Simulation summary

- KAlSeTe (I212121): PBEsol+D3(BJ) (remark: doubtful: it relaxed to a cell whose proportions differ from the given one's by over 8%) volume 29.6 Å^3/atom